Computed values

r2SCAN meta-GGA gives ScMoB4 in P6/mmm, #191 a B_0 of 252 GPa.

r2SCAN0 gives GaRhF6 in R-3, #148 a net magnetic moment μ of 0.0 μB per atom.

r2SCAN+U gives Sr7Cu8GeO16 in I4mm, #107 a mass density of 5.64 g/cc.

r2SCAN meta-GGA predicts that Ag16Ta15ReO48 in R-3, #148 has a highest magnetic moment on any atom of 0.81 Bohr magnetons, a saturation magnetisation μ_0M_s of 0.00 T and an energy advantage of parallel spin alignment over the best alternative arrangement of -10 meV per magnetic atom.

HSE06 hybrid DFT gives Bi2P4O13 in C2/c, #15 a calculated bandgap of 6.4 eV.

r2SCAN+rVV10 predicts that CuZn2GaTe4 in I-42m has a Debye velocity v_D of 2.36 km/s, a highest acoustic velocity v_max over all propagation directions of 4.19 km/s, a minimum acoustic velocity v_min over all propagation directions of 1.71 km/s, a polycrystalline acoustic impedance of 23.0 MRayl and a minimum lattice thermal conductivity at room temperature (Cahill model) of 0.48 W/m·K.

harmonic phonons (r2SCAN+rVV10, with PBEsol+U's Born charges) gives NbF4 in I4/mmm, #139 a r2SCAN-calculated lowest optical vibrational frequency at Γ (minus sign for imaginary modes) of 71 cm^-1, a highest zone-centre mode frequency from r²SCAN, neglecting LO–TO splitting of 647 cm^-1, a minimum r2SCAN phonon frequency at cell-doubling zone-boundary points (negative if imaginary) of 43 cm^-1, a wavenumber of the largest imaginary mode at the r²SCAN level (written as negative, 0 if absent) of 0 cm^-1, a r²SCAN maximum phonon frequency ω_max of 760 cm^-1 and an average phonon frequency ⟨ω⟩ calculated with r2SCAN of 284 cm^-1.

r2SCANh gives Mg18Zn8TiO27 in R-3m, #166 a mass density of 4.71 g/cc and a signed distance to the hull of all other phases (positive above) of 78 meV per atom.

r2SCAN+rVV10 gives a BaTaSe3(10-10) slab in P6_3/mmc, #194 a γ_surf of 0.4 J m-2.

RPBE predicts that a Sc2Ta2C3(0001) slab in R-3m, #166 has a RPBE adsorption energy of H of -1.03 eV, a RPBE adsorption energy of N of -1.61 eV and a RPBE adsorption energy difference E_ads(H) − E_ads(N) of 0.58 eV.

r2SCAN meta-GGA predicts that SrLa4Si3O13 in P-3, #147 (spin-unpolarized) has a mean atomic volume of 14 Å3/atom.

r2SCAN meta-GGA gives Tl2GeSe3 in P-1, #2 a r2SCAN-calculated ε_inf of 7.75.

r2SCAN+D4 gives TaMoTe4 in Pmn2_1, #31 a mass density of 8.30 g/cc, a signed distance to the hull of all other phases (positive above) of 8 meV per atom and a total density of states (TDOS) at E_F of 0.39 per eV per atom.

DFT (PBEsol) gives HfZr5N5 in C2/m, #12 a B_0 of 238 GPa.

r2SCAN meta-GGA gives YHfN2 in R-3m, #166 a mass density of 9.52 g/cc, a signed distance to the hull of all other phases (positive above) of -17 meV per atom, a cohesion energy of 6.99 eV atom⁻¹ and a total density of states (TDOS) at E_F of 0.21 per eV per atom.

r2SCAN meta-GGA predicts that Lu2(HPO3)3 in Pnma, #62 has a net magnetic moment μ of 0.0 μB per atom.

r2SCAN+rVV10 predicts that ScIrGe in Pnma has a mass density of 10.37 g/cc, a signed distance to the hull of all other phases (positive above) of -66 meV per atom, a cohesion energy of 6.31 eV atom⁻¹ and a total density of states (TDOS) at E_F of 0.24 per eV per atom.

r2SCAN meta-GGA gives Dy5SiS5 in Cm a mean atomic volume of 24 Å3/atom.

the study of a defect (r2SCAN, against HSE06's band edges) predicts that Co_i in BeGeN2 in Pna2_1, #33 has an E_form (mid-gap Fermi level, growth conditions favoring the defect) of 5.87 eV and a formation energy of the interstitial with the Fermi level at midgap, referenced to the pure element of 5.66 eV.

r2SCAN+rVV10 gives La2YO3 in C2/m, #12 a G of 78 GPa and a Young's modulus of elasticity of 194 GPa.

r2SCAN meta-GGA gives KRuO4 in I4_1/a, #88 an elongation of the equilibrium crystal habit of 1, an equilibrium morphology flatness of 1.13, a surface energy weighted by Wulff facet area fractions of 0.214 J m-2, an energy of formation for a particle 5 nanometres in size of -1.197 eV atom⁻¹ and a sphericity of the Wulff shape of 0.93.

the study of a defect (r2SCAN+rVV10, against HSE06's band edges) predicts that N_i in CuGa3As2Te2 in P-4m2, #115 has an E_form (mid-gap Fermi level, growth conditions favoring the defect) of 3.44 eV and a formation energy of the interstitial with the Fermi level at midgap, referenced to the pure element of 2.41 eV.

r2SCAN meta-GGA predicts that Tb5Se4 in R-3m, #166 has a mass density of 8.05 g/cc, a signed distance to the hull of all other phases (positive above) of 26 meV per atom and a total density of states (TDOS) at E_F of 0.52 per eV per atom.

r2SCAN+rVV10 gives CeNiB4 in I4/mmm, #139 a G of 158 GPa and a Young's modulus of elasticity of 377 GPa.